The point defect W_Hf in Ni9Hf2Mg (#123) (on 1 of 8 sublattice sites) was studied in PBEsol, where its substitution energy equals 1.11 eV.
A sheet of DySBr (Pmmn) (2 layers) was studied in HSE06+D3(BJ), where its largest spin moment on one atom equals 4.925 μB.
Within LDA, the (101) surface of CuUSb2 (#129) (7.8-Å-thick slab) is found to have a net magnetic moment of 0.57 μB/atom.
Ba2SeH2 (#164) was studied in SCAN+rVV10 (remark: doubtful: it includes the strain energy of another functional's geometry), where its formation energy equals -1.30 eV/atom.